First-principles data

## bare amorphous Al$_{2}$O$_{3}$ substrate, reaction [C6H5N]H* + Ru(EtCp)2 → [C6H5N]Ru(EtCp)* + EtCpH (Ru(EtCp)2 = bis(ethylcyclopentadienyl)ruthenium) at a full inhibitor layer of aniline (bound by aniline → C6H6N* + H*; 2.7 per nm²), less one molecule per cell,, in-plane cell area 1.11 nm²
ωB97M-V//r2SCAN+rVV10 results
remark: not checked against measurements; crowded by its periodic images; one patch of a glass that a learned potential made
activation energy from the adsorbed state: 4.28 eV

## non-crystalline HfO$_{2}$ with 6.7 OH nm⁻², on which O-H* + MoO$_{2}$Br$_{2}$ → O-MoO$_{2}$Br* + HBr has taken place, reaction MoO2Br* + H2 → MoHOBr(OH)*, in-plane cell area 1.19 nm²
r2SCAN+rVV10 results
remark: one patch of a glass that a learned potential made
Bader atomic charge of the Mo atom taking part in the reaction, at the transition state: 2.58 e
Bader atomic charge of the O atom taking part in the reaction, at the transition state: -1.09 e

## clean (110) facet of W, tetrakis(dimethylamido)hafnium adsorbed on a full inhibitor layer of imidazole (bound by imidazole → C3H3N2* + ½ H2; 6.1 per nm²), less one molecule per cell,, A = 1.48 nm², P = 10 Pa
transition-state theory on r2SCAN+rVV10 results
remark: not checked against measurements; the inhibitors move aside, over an unknown barrier; with estimated vibrations
common logarithm of the fraction of sites occupied by the intact molecule at equilibrium at 250 °C, disregarding reactions: -4.5

## hydroxyl-covered wurtzite ZnO(0001) (bridging OH coverage 5.6 nm⁻²), reaction [C4H9S]* + HfCl4 → Cl* + [C4H9S]HfCl3 at a full inhibitor layer of butanethiol (bound by BuSH + OH* → C4H9S* + H2O; 5.5 per nm²), less one molecule per cell,, A = 1.44 nm², P = 10 Pa
transition-state theory on optB88-vdW//r2SCAN+rVV10 results
remark: not checked against measurements; no saddle was found; other bonds change too; the adsorbed product is only the whole precursor, with a bridging ligand; the polar slab has an unscreened field; the products lie above the transition state; with estimated vibrations
log10 of the net rate per site in s⁻¹ at 150 °C, ignoring competing reactions: -11.8
log10 of the net rate per site in s⁻¹ at 250 °C, ignoring competing reactions: -8.4
log10 of the net rate per site in s⁻¹ at 350 °C, ignoring competing reactions: -6.1

## clean (0001) facet of Ru, reaction Hf(MeCp)2Me2 → HfC7H10* + C6H7* + CH3* (in which further bonds part too; Hf(MeCp)2Me2 = dimethylbis(methylcyclopentadienyl)hafnium), A = 1.57 nm², P = 10 Pa
transition-state theory on rev-vdW-DF2//r2SCAN+rVV10 results
remark: this method missed its lab check on sticking probabilities; a higher saddle may lie on the way; a lower path may exist; other bonds change too; the adsorbed molecule has a nearly broken bond; the saddle may be that of another motion
log10 of the net rate per site in s⁻¹ at 150 °C, ignoring competing reactions: 4.1
log10 of the net rate per site in s⁻¹ at 250 °C, ignoring competing reactions: 4.1
log10 of the net rate per site in s⁻¹ at 350 °C, ignoring competing reactions: 4.0
log10 of the net rate per site in s⁻¹ at 450 °C, ignoring competing reactions: 4.0

## amorphous WO3 with 4.1 OH per nm² (a model of tungsten's native oxide), carrying the product of O-H* + Ru(EtCp)(dmpd) → O-Ru(EtCp)* + Hdmpd, reaction Ru(EtCp)* + H2 → RuH* + EtCpH, A = 1.46 nm², P = 10 Pa
transition-state theory on r2SCAN+rVV10 results
remark: not checked against measurements; a lower path may exist; a structure isn't fully relaxed; one patch of a glass that a learned potential made; the precursor's own reaction is doubtful; the product can fall back, so it assumes a further step that takes 1 s; with estimated vibrations
log10 of the net rate per site in s⁻¹ at 150 °C, ignoring competing reactions: -12.0
log10 of the net rate per site in s⁻¹ at 250 °C, ignoring competing reactions: -11.9
log10 of the net rate per site in s⁻¹ at 350 °C, ignoring competing reactions: -11.8
log10 of the net rate per site in s⁻¹ at 450 °C, ignoring competing reactions: -11.8

## bare TiN(100) slab, reaction MoCl5 → MoCl4* + Cl* at a full inhibitor layer of methanesulfonic acid (bound by MeSO3H → CH3SO3* + ½ H2; 5.6 per nm²), less one molecule per cell,, A = 1.78 nm², P = 10 Pa
transition-state theory on rev-vdW-DF2//r2SCAN+rVV10 results
remark: not checked against measurements; each molecule is taken to wait as the bound ion; from a constrained structure, not a true saddle; with estimated vibrations
decadic logarithm of the reverse reaction rate constant, k in s⁻¹, at 400 °C: 8.0

## amorphous MoO3 with 4.1 OH per nm² (a model of molybdenum's native oxide), reaction [C5H5N]* + Ru(tmm)(CO)3 → [C5H5N]Ru(tmm)(CO)2* + CO (Ru(tmm)(CO)3 = tricarbonyl(trimethylenemethane)ruthenium) at a full inhibitor layer of pyridine (bound by pyridine → C5H4N* + H*; 2.0 per nm²), less one molecule per cell,, 1.46 nm² cell, gas at 10 Pa
transition-state theory on HSE06-D3(BJ)//r2SCAN+rVV10 results
remark: not checked against measurements; a structure isn't fully relaxed; from a constrained structure, not a true saddle; one patch of a glass that a learned potential made; with estimated vibrations
log10 of the surface reaction rate constant relative to the adsorbed state, k in s⁻¹, T = 250 °C: -10.5